DFT results

DFT (r2SCAN) gives an O atom (bonded to 1 In, 1 Ga and 1 Zn; 2.92 Å from the defect) at an O vacancy with one H 3.9 Å away (charge +1; as H on metal; the missing O was bonded to 1 In and 3 Zn; the metals nearest to the vacant site are Zn at 2.0 Å, Zn at 2.1 Å, Zn at 2.4 Å, In at 2.5 Å and In at 3.0 Å) in amorphous In-Ga-Zn oxide (In:Ga:Zn = 3:1:1) (remark: not checked against measurements; a learned potential made the glass; without the cell's charged background, about 0.2 eV higher per unit of positive charge; with the core hole its sign may differ) an initial-state ΔBE(O 1s) vs. the O mean in the defect-free film of -0.55 eV and an initial-state oxygen 1s core-electron binding energy minus that of the same atom without the defect of 0.24 eV. DFT (r2SCAN) predicts that an O atom (bonded to 1 In and 2 Zn; 2.99 Å from the defect) at an O vacancy (charge +2; the missing O was bonded to 4 In; nearest metals In at 2.3 Å, In at 2.4 Å, In at 2.5 Å, In at 2.8 Å and Zn at 3.4 Å) in amorphous In-Zn oxide (In:Zn = 2:1) (remark: not checked against measurements; a learned potential made the glass; without the cell's charged background, about 0.2 eV higher per unit of positive charge; with the core hole its sign may differ) has an initial-state ΔBE(O 1s) vs. the O mean in the defect-free film of 0.16 eV and an initial-state oxygen 1s core-electron binding energy minus that of the same atom without the defect of 0.44 eV. DFT (r2SCAN) gives an O atom (bonded to 3 In and 1 Ga; 3.92 Å from the defect) at interstitial H (charge -1; as a hydroxyl; nearest metals Ga at 2.3 Å, Ga at 2.4 Å, In at 2.8 Å, In at 3.0 Å and In at 3.1 Å) in amorphous In-Ga mixed oxide with a molar In-to-Ga ratio of 3:1 (remark: not checked against measurements; a learned potential made the glass; it may ionize in a larger cell; metals trap two of the electrons, and in HSE06 such forms are almost never as stable as charge +1; without the cell's charged background, about 0.2 eV higher per unit of positive charge; with the core hole its sign may differ) an initial-state ΔBE(O 1s) vs. the O mean in the defect-free film of 0.10 eV and an initial-state oxygen 1s core-electron binding energy minus that of the same atom without the defect of 0.06 eV. DFT (r2SCAN) gives an O atom (bonded to 2 Ga and 1 Zn; 3.05 Å from the defect) at an O vacancy holding two H (charge +2; as one H on metal and a hydroxyl; the missing O was bonded to 3 Ga; nearest metals Ga at 1.8 Å, Ga at 1.8 Å, Ga at 2.5 Å, Ga at 3.3 Å and Ga at 3.4 Å) in amorphous Ga-Zn mixed oxide with a molar Ga-to-Zn ratio of 5:1 (remark: not checked against measurements; a learned potential made the glass; without the cell's charged background, about 0.2 eV higher per unit of positive charge; with the core hole its sign may differ) an initial-state ΔBE(O 1s) vs. the O mean in the defect-free film of 0.70 eV and an initial-state oxygen 1s core-electron binding energy minus that of the same atom without the defect of 0.12 eV. DFT (r2SCAN) gives an O atom (bonded to 4 In; 2.61 Å from the defect) at an O vacancy with one H 3.3 Å away (charge -1; as H on metal; the missing O was bonded to 3 In; the metals nearest to the vacant site are In at 1.4 Å, In at 1.9 Å, In at 2.3 Å, In at 3.1 Å and In at 3.8 Å) in glassy In2O3 (remark: not checked against measurements; a learned potential made the glass; metals trap two of the electrons, and in HSE06 such forms are almost never as stable as charge +1; without the cell's charged background, about 0.2 eV higher per unit of positive charge; with the core hole its sign may differ) an initial-state ΔBE(O 1s) vs. the O mean in the defect-free film of 0.11 eV and an initial-state oxygen 1s core-electron binding energy minus that of the same atom without the defect of -0.14 eV. DFT (r2SCAN) gives an O atom (bonded to 1 In and 2 Ga; 3.20 Å from the defect) at an O vacancy (charge 0; the missing O was bonded to 3 Ga; nearest metals Ga at 1.5 Å, Ga at 1.6 Å, Ga at 2.6 Å, In at 3.1 Å and Ga at 3.4 Å) in amorphous In-Ga oxide (In:Ga = 1:2) (remark: not checked against measurements; a learned potential made the glass; with the core hole its sign may differ) an initial-state ΔBE(O 1s) vs. the O mean in the defect-free film of -0.48 eV and an initial-state oxygen 1s core-electron binding energy minus that of the same atom without the defect of -0.10 eV. DFT (r2SCAN) predicts that an O atom (neighbours Ga at 1.88 Å (which has 4 O), Zn at 1.93 Å (4 O), Zn at 2.09 Å (4 O), Zn at 2.10 Å (4 O); 1.54 Å from the defect) at an O vacancy (charge +2; the missing O was bonded to 1 Ga and 3 Zn; nearest metals Zn at 1.8 Å, Zn at 2.1 Å, Zn at 2.3 Å, Ga at 2.5 Å and Zn at 3.2 Å) in amorphous Ga-Zn oxide (Ga:Zn = 1:5) (remark: not checked against measurements; a learned potential made the glass; without the cell's charged background, about 0.2 eV higher per unit of positive charge; with the core hole its sign may differ) has an initial-state ΔBE(O 1s) vs. the O mean in the defect-free film of 0.72 eV and an initial-state oxygen 1s core-electron binding energy minus that of the same atom without the defect of 0.93 eV. DFT (r2SCAN) predicts that an O atom (bonded to 2 Ga and 1 Zn; 3.07 Å from the defect) (the lower in shift of 2 such) at an O vacancy holding one H (charge +1; as H on metal; the missing O was bonded to 2 Ga and 1 Zn; nearest metals Ga at 1.7 Å, Zn at 2.1 Å, Ga at 2.4 Å, Zn at 3.5 Å and Zn at 3.6 Å) in amorphous oxide with a metal composition of In:Ga:Zn = 1:1:2 (remark: not checked against measurements; a learned potential made the glass; without the cell's charged background, about 0.2 eV higher per unit of positive charge; with the core hole its sign may differ) has an initial-state ΔBE(O 1s) vs. the O mean in the defect-free film of 0.62 eV and an initial-state oxygen 1s core-electron binding energy minus that of the same atom without the defect of 0.58 eV. DFT (r2SCAN) predicts that an O atom (bonded to 2 Ga and 2 Zn; to 1 Ga and 2 Zn without the defect; 2.61 Å from the defect) at interstitial H (charge -1; as H on metal; nearest metals Zn at 1.7 Å, Ga at 1.7 Å, Zn at 2.7 Å, Zn at 3.0 Å and Zn at 3.1 Å) in amorphous Ga-Zn mixed oxide with a molar Ga-to-Zn ratio of 1:2 (remark: not checked against measurements; a learned potential made the glass; usually not the lowest form at this charge; without the cell's charged background, about 0.2 eV higher per unit of positive charge; with the core hole its sign may differ) has an initial-state ΔBE(O 1s) vs. the O mean in the defect-free film of -0.29 eV and an initial-state oxygen 1s core-electron binding energy minus that of the same atom without the defect of 0.40 eV. DFT (r2SCAN) gives an O atom (bonded to 1 Ga and 2 Zn; 2.99 Å from the defect) at interstitial H (charge -1; as H on metal; nearest metals Zn at 1.7 Å, Ga at 1.7 Å, Zn at 2.5 Å, Zn at 2.9 Å and Zn at 3.1 Å) in amorphous oxide with a metal composition of In:Ga:Zn = 1:3:6 (remark: not checked against measurements; a learned potential made the glass; usually not the lowest form at this charge; without the cell's charged background, about 0.2 eV higher per unit of positive charge; with the core hole its sign may differ) an initial-state ΔBE(O 1s) vs. the O mean in the defect-free film of -0.53 eV and an initial-state oxygen 1s core-electron binding energy minus that of the same atom without the defect of 0.00 eV. DFT (r2SCAN) predicts that an O atom (bonded to 2 In and 1 Ga; 3.08 Å from the defect) at interstitial H (charge -1; as H on metal; nearest metals In at 1.8 Å, Ga at 1.9 Å, Ga at 2.7 Å, Ga at 3.2 Å and In at 3.2 Å) in amorphous oxide with a metal composition of In:Ga:Zn = 2:1:1 (remark: not checked against measurements; a learned potential made the glass; the structure isn't a minimum in HSE06; usually not the lowest form at this charge; includes a lasting rearrangement of the glass; without the cell's charged background, about 0.2 eV higher per unit of positive charge; with the core hole its sign may differ) has an initial-state ΔBE(O 1s) vs. the O mean in the defect-free film of -0.02 eV and an initial-state oxygen 1s core-electron binding energy minus that of the same atom without the defect of 0.06 eV. DFT (r2SCAN) predicts that an O atom (bonded to 1 In, 1 Ga and 1 Zn; 3.71 Å from the defect) at an O vacancy holding one H (charge -1; as H on metal; the missing O was bonded to 1 In, 1 Ga and 1 Zn; nearest metals Ga at 1.7 Å, In at 2.0 Å, Zn at 2.2 Å, Ga at 3.2 Å and Ga at 3.7 Å) in amorphous oxide with a metal composition of In:Ga:Zn = 1:4:1 (remark: not checked against measurements; a learned potential made the glass; metals trap two of the electrons, and in HSE06 such forms are almost never as stable as charge +1; without the cell's charged background, about 0.2 eV higher per unit of positive charge; with the core hole its sign may differ) has an initial-state ΔBE(O 1s) vs. the O mean in the defect-free film of -0.49 eV and an initial-state oxygen 1s core-electron binding energy minus that of the same atom without the defect of -0.34 eV. DFT (r2SCAN) predicts that an O atom (bonded to 2 Ga and 1 Zn; 3.29 Å from the defect) at an O vacancy (charge 0; the missing O was bonded to 2 Ga and 1 Zn; nearest metals Zn at 1.5 Å, Ga at 1.6 Å, Ga at 1.8 Å, Ga at 3.1 Å and Ga at 3.3 Å) in amorphous Ga-Zn mixed oxide with a molar Ga-to-Zn ratio of 2:1 (remark: not checked against measurements; a learned potential made the glass; with the core hole its sign may differ) has an initial-state ΔBE(O 1s) vs. the O mean in the defect-free film of 0.00 eV and an initial-state oxygen 1s core-electron binding energy minus that of the same atom without the defect of -0.04 eV. DFT (r2SCAN) gives an O atom (bonded to 2 In and 1 Zn; 3.45 Å from the defect) at an O vacancy with one H 4.0 Å away (charge -1; as H on metal; the missing O was bonded to 2 In and 2 Zn; the metals nearest to the vacant site are In at 1.3 Å, In at 1.7 Å, In at 2.8 Å, Zn at 3.8 Å and Ga at 3.8 Å) in amorphous oxide with a metal composition of In:Ga:Zn = 3:1:2 (remark: not checked against measurements; a learned potential made the glass; metals trap two of the electrons, and in HSE06 such forms are almost never as stable as charge +1; without the cell's charged background, about 0.2 eV higher per unit of positive charge; with the core hole its sign may differ) an initial-state ΔBE(O 1s) vs. the O mean in the defect-free film of -0.17 eV and an initial-state oxygen 1s core-electron binding energy minus that of the same atom without the defect of 0.10 eV. DFT (r2SCAN) predicts that an O atom (bonded to 3 Zn; 2.51 Å from the defect) at an O vacancy with one H 2.2 Å away (charge -1; as H on metal; the missing O was bonded to 1 Ga and 3 Zn; the metals nearest to the vacant site are Ga at 1.5 Å, Zn at 1.7 Å, Zn at 1.8 Å, Zn at 2.0 Å and Ga at 3.3 Å) in amorphous Ga-Zn mixed oxide with a molar Ga-to-Zn ratio of 1:1 (remark: not checked against measurements; a learned potential made the glass; metals trap two of the electrons; without the cell's charged background, about 0.2 eV higher per unit of positive charge; with the core hole its sign may differ) has an initial-state ΔBE(O 1s) vs. the O mean in the defect-free film of -0.80 eV and an initial-state oxygen 1s core-electron binding energy minus that of the same atom without the defect of -0.39 eV. DFT (r2SCAN) predicts that an O atom (bonded to 1 In and 2 Ga; 3.74 Å from the defect) at interstitial H (charge +1; as a hydroxyl; nearest metals In at 2.6 Å, In at 2.6 Å, In at 3.0 Å, In at 3.4 Å and In at 3.4 Å) in amorphous In-Ga oxide (In:Ga = 1:1) (remark: not checked against measurements; a learned potential made the glass; without the cell's charged background, about 0.2 eV higher per unit of positive charge; with the core hole its sign may differ) has an initial-state ΔBE(O 1s) vs. the O mean in the defect-free film of -0.49 eV and an initial-state oxygen 1s core-electron binding energy minus that of the same atom without the defect of -0.01 eV.